First-principles data

## Ni5O8 (space group R-3m)
r2SCAN+U results
mass per unit volume: 5.25 g cm⁻³
signed distance to the hull of all other phases (positive above): 59 meV/atom